Crystal	System	Functional	Effective coordination of As atoms	Mean As bond length [Å]
w-Al0.75Sc0.25N with 4.17% As on the anion sublattice	zero stress, one Al36Sc12N46As2 special quasirandom structure (SQS)	r2SCAN+rVV10	4.3	2.402